Computed values

According to DFT (LDA), rutile-phase TiO2 with 1 substitutional S on the O sublattice per 16-formula-unit supercell (stress-free, space group Fmm2, the ideal rutile cell's axes a ≤ b, single domain at 0 K and fixed strain) (remark: the same calculation in r2SCAN+rVV10 missed its lab check; the rutile cell can't hold a distortion that may lower it; the cell is polar, so this may be a frozen ferroelectric's response; undoped rutile TiO2 comes out much too soft) has a large-signal permittivity along c over ±1 MV/cm of 268, a ΔPc at 1 MV/cm of 23.67 μC cm⁻² and a stored energy density U under an electric field of 1 MV/cm along c of 10.01 J/cm³.
At the DFT (LDA) level, rutile TiO2 with 1 Zn for Ti and 2 Sb for Ti in 16 formula units (lowest arrangement found, stress-free, space group Fmm2, the ideal rutile cell's axes a ≤ b, single domain at 0 K and fixed strain) (remark: the same calculation in r2SCAN+rVV10 missed its lab check; the rutile cell can't hold a distortion that may lower it; functionals disagree on whether it's polar; undoped rutile TiO2 comes out much too soft) shows a large-signal permittivity along c over ±1 MV/cm of 207, a polarization change ΔP from 0 to 1 MV/cm along the stiffer of the ±c directions of 17.44 μC cm⁻², a stored energy density U for a 1 MV/cm field in the less polarizable sense of the c axis of 6.75 J/cm³, an induced polarization at 1 MV/cm in the softer direction along the c axis of 19.03 μC cm⁻² and an ESD at 1 MV/cm (along c, softer polarity) of 7.40 J/cm³.
According to r2SCAN+rVV10 with PBEsol's Born charges and ε∞, Zr-site co-substituted SrZrO3 perovskite (1 Al + 1 Nb, 8-f.u. cell) (lowest-energy arrangement found, stress-free, space group P-1, pseudocubic axes with a ≤ b ≤ c, single domain at 0 K, clamped strain) (remark: not checked against measurements) has a large-signal permittivity along b over ±1 MV/cm of 47.3, an electric-field-induced polarisation in the b direction under 1 MV/cm of 4.10 μC cm⁻² and a b-axis energy storage density (ESD) at 1 MV/cm of 2.04 J/cm³.
At the DFT (LDA) level, a (110) superlattice of perovskite BaTiO3 and CaTiO3 (1 and 1 cation planes in turn, stress-free, space group Amm2, pseudocubic axes a ≤ b, single domain at 0 K and fixed strain) (remark: the same calculation in r2SCAN+rVV10 missed its lab check; functionals give different forms of the perovskite cell; the cell is polar, so this may be a frozen ferroelectric's response) shows a relative permittivity perpendicular to the layers, evaluated between ±1 MV/cm of 36.7, an induced polarization at 1 MV/cm perpendicular to the layers, stiffer sense of 3.10 μC cm⁻², a dielectric energy density at 1 MV/cm normal to the layers, stiffer field direction of 1.54 J/cm³, a field-induced polarization under 1 MV/cm applied normal to the layers, in the softer field sense of 3.23 μC cm⁻² and a dielectric energy density at 1 MV/cm normal to the layers, softer field direction of 1.63 J/cm³.